First-principles data

Crystal & Space group & Case & Method & Result \\
\hline
(10-10) Al5Co surface & P-3m1 & 12.1 Å thick & PBEsol+DMFT & largest lasting moment of a d shell in the paramagnet 0.458 μB; largest instantaneous moment of a d shell 1.426 μB; mass enhancement of the quasiparticles 1.312 \\
CrPt4 & I4/m & - & PBEsol+DMFT & largest lasting moment of a d shell in the paramagnet 3.429 μB; largest instantaneous moment of a d shell 3.701 μB \\
(001) PdTiZr surface & P4/nmm & 10.5 Å thick & PBEsol+DMFT & largest lasting moment of a d shell in the paramagnet 0.184 μB; largest instantaneous moment of a d shell 1.665 μB; mass enhancement of the quasiparticles 1.060 \\
(110) Co4Ir surface & I4/m & 7.9 Å thick & PBEsol+DMFT & largest lasting moment of a d shell in the paramagnet 1.594 μB; largest instantaneous moment of a d shell 1.893 μB; mass enhancement of the quasiparticles 3.508 \\
AlPtCoTi & R3m & - & PBEsol+DMFT & largest lasting moment of a d shell in the paramagnet 1.225 μB; largest instantaneous moment of a d shell 1.651 μB \\
spinel nickel germanate & - & Si replacing Ni, sublattice concentration 1/8 & PBEsol+DMFT & largest lasting moment of a d shell in the paramagnet 1.879 μB; largest instantaneous moment of a d shell 1.913 μB \\
Co8Ga & I4/mmm & (001) surface, 5.2 Å film & PBEsol+DMFT & largest lasting moment of a d shell in the paramagnet 1.382 μB; largest instantaneous moment of a d shell 1.791 μB; mass enhancement of the quasiparticles 3.723 \\
ZnMn3C & Pm-3m & - & PBEsol+DMFT & largest lasting moment of a d shell in the paramagnet 2.675 μB; largest instantaneous moment of a d shell 3.074 μB \\
VZrHfTe4Se2 & P1 & - & PBEsol+DMFT & largest lasting moment of a d shell in the paramagnet 1.691 μB; largest instantaneous moment of a d shell 2.332 μB; mass enhancement of the quasiparticles 2.603 \\
TiPt3Si3Ge & Pm & neutral Ge-on-Si antisite (next to 5 Pt, 2 Si and 1 Ti), 32-atom cell & PBEsol+DMFT & largest lasting moment of a d shell in the paramagnet 0.229 μB; largest instantaneous moment of a d shell 1.619 μB \\
MnAu5Cu & P4/mmm & neutral Cu-on-Au antisite (11-fold site), 28-atom cell & PBEsol+DMFT & largest lasting moment of a d shell in the paramagnet 4.004 μB; largest instantaneous moment of a d shell 4.074 μB \\
WMo3S2Te6 & P3m1 & - & PBEsol+DMFT & largest lasting moment of a d shell in the paramagnet 0.111 μB; largest instantaneous moment of a d shell 1.782 μB \\
Fe2Ge & - & (110) film, approximately 11 Å thick, with Mn on the outermost Fe sites & PBEsol+DMFT & largest lasting moment of a d shell in the paramagnet 2.509 μB; largest instantaneous moment of a d shell 3.010 μB \\
CuLi5O4 & - & (100) film, thickness t ≈ 10 Å (ordered-cell indices), K substitution at the outermost Li sites & PBEsol+DMFT & largest lasting moment of a d shell in the paramagnet 0.020 μB; largest instantaneous moment of a d shell 0.804 μB \\
TaWVC3 & P3m1 & Ti replacing vanadium, sublattice concentration 1/4 & PBEsol+DMFT & largest lasting moment of a d shell in the paramagnet 0.232 μB; largest instantaneous moment of a d shell 1.774 μB \\
L12 Ni3Mn & - & Li replacing Mn, sublattice concentration 1/8 & PBEsol+DMFT & largest lasting moment of a d shell in the paramagnet 3.475 μB; largest instantaneous moment of a d shell 3.650 μB \\
manganese(II) selenide & P4/nmm & - & PBEsol+DMFT & largest lasting moment of a d shell in the paramagnet 4.744 μB; largest instantaneous moment of a d shell 4.771 μB \\
CoPd2Al3 & P4/mmm & - & PBEsol+DMFT & largest lasting moment of a d shell in the paramagnet 0.312 μB; largest instantaneous moment of a d shell 1.354 μB; mass enhancement of the quasiparticles 1.454 \\
CuSbSe & P213 & As replacing Sb, sublattice concentration 1/8 & PBEsol+DMFT & largest lasting moment of a d shell in the paramagnet 0.012 μB; largest instantaneous moment of a d shell 0.418 μB \\
MoMgN2 & P63/mmc & vanadium replacing Mg, sublattice concentration 1/8 & PBEsol+DMFT & largest lasting moment of a d shell in the paramagnet 2.797 μB; largest instantaneous moment of a d shell 2.952 μB \\
SrAgVTe3 & P21/m & neutral V-on-Ag antisite, 24-atom cell & PBEsol+DMFT & largest lasting moment of a d shell in the paramagnet 2.923 μB; largest instantaneous moment of a d shell 3.123 μB \\
FeTl3Cl5 & Fmmm & Cd replacing Tl (9-fold site), sublattice concentration 1/12 & PBEsol+DMFT & largest lasting moment of a d shell in the paramagnet 3.845 μB; largest instantaneous moment of a d shell 3.868 μB \\
(10-10) RhSr6Sb2 surface & P-62m & 7.5 Å thick & PBEsol+DMFT & largest lasting moment of a d shell in the paramagnet 0.002 μB; largest instantaneous moment of a d shell 0.885 μB; mass enhancement of the quasiparticles 1.007 \\
CuAg3Co2 & P3m1 & - & PBEsol+DMFT & largest lasting moment of a d shell in the paramagnet 1.531 μB; largest instantaneous moment of a d shell 1.834 μB; mass enhancement of the quasiparticles 5.079 \\